Computed values

| Crystal | Space group | System | Theory | Remark | Surface energy per unit area [J/m2] |
|---|---|---|---|---|---|
| Heusler SnNiRh2(1 1 0) surface | - | 8.6 Å slab | HSE06 hybrid DFT | doubtful: it includes the strain energy of another functional's geometry | 0.97 |
| monoclinic HfLa2CaO6(0 1 0) surface | P2_1/c | 9.0 Å slab | DFT (PBEsol) | - | 1.05 |
| AuCu3-type Sn3Yb(1 1 1) surface | - | 5.3 Å slab | r2SCAN+D3(BJ) | doubtful: it includes the strain energy of another functional's geometry | 0.72 |
| monoclinic ScYTe3(0 1 0) surface | P2_1/m | 4.2 Å slab | HSE06 hybrid DFT | - | 0.38 |
| B11 AgTi(1 0 1) surface | P4/nmm | 13.5 Å slab | r2SCAN meta-GGA | - | 1.83 |
| Nb2CN | Imm2 | (100) surface, 4.5 Å film | r2SCAN meta-GGA | - | 2.92 |
| rhombohedral Mo4C3(11-20) surface | R3m | 7.5 Å slab | SevenNet-0 (machine-learned potential) | - | 2.28 |
| trigonal Mo2W3Nb4(10-10) surface | P-3m1 | 11.7 Å slab | SevenNet-l3i5 (machine-learned potential) | - | 3.06 |
| rhombohedral ZnMgLi2N2(11-20) surface | R3m | 6.9 Å slab | r2SCAN meta-GGA | - | 1.22 |
| monoclinic AlCo3Si5(1 0 0) surface | C2/c | 11.4 Å slab | DFT-LDA | doubtful: it includes the strain energy of another functional's geometry | 2.03 |
| tetragonal NaCsTe(1 0 0) surface | P4/nmm | 7.9 Å slab | r2SCAN meta-GGA | - | 0.31 |
| monoclinic Mo5Ti3(0 1 0) surface | C2/m | 11.2 Å slab | EAM (force field) | - | 1.86 |
| PrB4 | P4/mbm | (100) surface, 7.1 Å film | DFT (PBEsol) | - | 2.61 |
| Heusler InPd2Mn(1 1 0) surface | - | 8.9 Å slab | SevenNet-0 (machine-learned potential) | - | 0.92 |
| VOF | P41212 | (100) surface, 9.2 Å film | PET-OMat-S (machine-learned potential) | - | 1.07 |
| hexagonal Sn3Pd2PtY3(10-10) surface | P-62m | 6.4 Å slab | HSEsol | doubtful: it includes the strain energy of another functional's geometry | 1.47 |